LaIr2Ga2 (P4/nmm), (100) surface, 4.3 Å film by MS-PBEl (remark: doubtful: it includes the strain energy of another functional's geometry) => surface energy 1.30 J/m^2
rhombohedral Ta$_{2}$Nb$_{2}$V$_{3}$C$_{7}$ (R$\bar{3}$m, no. 166) by DFT-r2SCAN => ΔH$_{f}$ -0.62 eV per atom
trigonal LaNiO$_{6}$I (P312, no. 149) by DFT-HSE06 => electron band mass 0.71 m₀
tetragonal Ag$_{2}$TlAlS$_{4}$ (I$\bar{4}$, no. 82) by DFT-HSE06 => calculated energy gap between occupied and unoccupied states 1.574 eV
triclinic Ba$_{4}$In$_{2}$Te$_{5}$Se$_{3}$ (P1, no. 1) by DFT-r2SCAN => ΔH$_{f}$ -1.43 eV per atom
SnSi8C (Cm), neutral Si vacancy (site 1 of 8), 30-atom cell, from the pure elements by mBEEF (remark: doubtful: it includes the strain energy of another functional's geometry) => formation energy E$_{f}$ 1.10 eV
rhombohedral Ta$_{3}$TiVC$_{5}$ (R3m, no. 160), neutral carbon vacancy (Vac$_\text{C}$) (site 4 of 5), 40-atom supercell by DFT-r2SCAN (remark: doubtful: the cells may differ in a second way, such as a distortion that only some of them made, so their differences needn't come from the stated change) => displacement d$_{max}$ of the most displaced host atom 0.098 Å
cubic yttrium iridate (Fd$\bar{3}$m, no. 227) by SevenNet-l3i5 (machine-learned potential) => G$_{Hill}$ 74.59 GPa, VRH Young's modulus 198.0 GPa, elastic stiffness coefficient c$_{11}$ 289.6 GPa, elastic stiffness coefficient c$_{12}$ 142.1 GPa, elastic stiffness coefficient c$_{44}$ 75.15 GPa, Poisson's ratio (Voigt–Reuss–Hill average) 0.328
orthorhombic In$_{2}$Al$_{5}$Sb$_{7}$ (Imm2, no. 44) by DD-PBE0 => calculated max. energy gap near E$_{F}$ 1.361 eV, calculated energy gap between occupied and unoccupied states 1.361 eV
monoclinic BeZnTeS (Cm, no. 8) by DFT-PBEsol => volume 20.6 Å3/atom
Nb5S2 (I4/mmm), (110) surface, 11.8 Å film by BLYP => work function φ 3.56 eV
(11$\bar{2}$0) hexagonal LaNiSb surface (P6$_{3}$/mmc, no. 194), slab thickness = 4.4 Å by DFT-HSE06 (remark: doubtful: this k-mesh is coarse for a metal) => ionization potential (IP) 4.14 eV